Computed values

WC in #187, randomly distributed H_C substitutional defects, concentration 24% on the carbon sublattice, 11.8 per 100 sites overall
functional: PBEsol
remark: not fully relaxed
typical H–H NN distance: 2.50 angstrom
typical interatomic distance from hydrogen to the closest carbon atom: 2.60 angstrom
typical interatomic distance from hydrogen to the closest tungsten atom: 1.95 angstrom
typical C–C NN distance: 2.83 angstrom
typical interatomic distance from carbon to the closest tungsten atom: 2.16 angstrom
typical W–W NN distance: 2.81 angstrom